Calculated properties

rutile MgF2 [P42/mnm], Nb_Mg
functional: HSE
minimum Nb–F interatomic distance in charge state +3: 1.91 Å
off-center distance of the Nb dopant, charge state +3: 0.50 Å
minimum Nb–F interatomic distance in charge state +2: 1.93 Å
off-center distance of the Nb dopant, charge state +2: 0.00 Å
minimum Nb–F interatomic distance in charge state +1: 2.03 Å
off-center distance of the Nb dopant, charge state +1: 0.01 Å